Simulation summary

Calculations on Mn substituting for Zn in Zn2SiO4 (I-42d) (1 in 12) with HSE06 yield a substitutional energy of -0.78 eV.

Calculations on SrO₃ (Aea2) with LAK yield a V/N of 14.5 Å3/atom.

With r²SCAN, we obtain for a neutral Sc vacancy in ScFeZn4 (F-43m) (24-atom cell) a density of states within about 0.4 eV of the Fermi energy of 0.326 states/eV per atom, a spin polarization around the Fermi energy of -40.19 %, a total spin magnetic moment of the cell of 7.114 μ_B and a max. atomic spin moment m_s of 2.817 μ_B.

Calculations on Fr₃KBr₂Cl₂ (Cmmm) with LDA (remark: doubtful) yield a hole effective mass (harmonic mean over directions) of 1.283 m0.

Calculations on Zr₂Ta₄Mo₂Si₃Ge (C2) with PBEsol yield a V/N of 16.3 Å3/atom.

Calculations on Y2Ga6As3N5 (Amm2) with PBEsol (remark: doubtful: the cell and its end members may not have kept one structure) yield an excess enthalpy over a mechanical mixture of Pmm2 YGa₃N₄ and Pmm2 YGa₃As₄ of 89.51 meV/atom.

With r²SCAN, we obtain for P at the Ge position (PGe) (next to 2 Ge and 2 Sn) in SnGe (Cm) (1 out of 18) a density of states within about 0.4 eV of the Fermi energy of 0.119 states/eV per atom.

With r²SCAN, we obtain for Ti₅Pd₃ (110) (P4/mmm) (4.1 Å thick film) a work function of 3.77 eV.

With PBEsol, we obtain for the (010) surface of Pb4SnSe2Te3 (Imm2) (12.6 Å film) a CBM depth below vacuum of 3.65 eV.

With HISS, we obtain for As substituting for Sb (site 4 of 4) in Ga5Al2Sb7 (I-4m2) (1 in 14) a calculated widest DOS gap near the Fermi level E_F of 1.340 eV and a calculated E_LUMO − E_HOMO of 1.340 eV.

Calculations on BaSr₂Ag₆ (10-10) (P6/mmm) (14.2 Å thick film) with PBEsol yield a surface energy σ of 0.77 J m⁻².

Calculations on Ag₂Tl₂S₃Te (P1) with PET-MAD-S 1.6 (machine-learned potential) yield a V/N of 27.6 Å3/atom.

Calculations on neutral C in an interstitial position (Cᵢ) in Ca₃Ga₄Al₂ (C2/m) (relative to the pure elements, supercell of 27 atoms) with PBEsol yield a formation energy of 1.78 eV.

With LAK, we obtain for Cr at the Bi position (CrBi) in rhombohedral perovskite BiAlO₃ (1 out of 8) a total spin magnetic moment of the cell of 3 μ_B and a max. atomic spin moment m_s of 2.929 μ_B.

Calculations on a neutral missing W atom (VW) (14-fold site) in Nb₃W₂Mo (P4mm) (relative to the pure elements, supercell of 24 atoms) with r²SCAN yield a formation energy of 3.94 eV.

Calculations on Y3Pt2Ni (P4/mmm) with HISS yield an elastic modulus C33 of 184.7 GPa, an elastic modulus C44 of 35.80 GPa and a Poisson's ratio from the Hill-averaged bulk and shear moduli of 0.318.

With PBEsol, we obtain for a (010) slab of Co₅NiGa₆ (film thickness ~12 Å, {110}-oriented with respect to the parent cubic axes, Ru in place of the outermost Co) a mean nearest-neighbour (NN) spacing of 2.457 Å, a vertical distance between the top and bottom atoms of 10.85 Å and a distance from a substituted site to the nearest host atom in the film of 2.460 Å.

Calculations on an isolated sheet of Sn₃TeSeS₄ with TPSS (remark: doubtful) yield a CBM depth below vacuum of 5.03 eV.

Calculations on a neutral H vacancy (10-fold site) in NaCaLuH6 (P-6) (27-atom cell) with AM05 yield a total spin magnetic moment of the cell of 1 μ_B and a max. atomic spin moment m_s of 0.133 μ_B.

Calculations on V₈Ga₂PbSi (I4/mmm) with r²SCAN yield a crystal density of 7.615 g cm⁻³, a mean nearest-neighbour (NN) spacing of 2.587 Å, a lattice parameter along the a axis of 4.506 Å, a c-axis length of 16.80 Å, an average distance d_avg from Pb to the 14 nearest atoms of 2.865 Å and an average distance d_avg from Si to the 14 nearest atoms of 2.851 Å.

Calculations on Mg₃Ir₂RhGa₃ (P-62m) with PET-OMAD-S (machine-learned potential) yield a bulk modulus B of 126 GPa.

Calculations on NbCoAl (I4mm) with PBEsol+DMFT yield a largest local d moment surviving at long times in the paramagnet of 0.336 μ_B and a largest instantaneous d-shell magnetic moment of 1.744 μ_B.

With EAM (force field), we obtain for Mg4Pd3Cu (C2/m) a V/N of 17.8 Å3/atom.

With HISS, we obtain for FeF₂ (110) (C2/m) (3.7 Å thick film) (remark: not the ground state) a calculated band gap of 2.21 eV.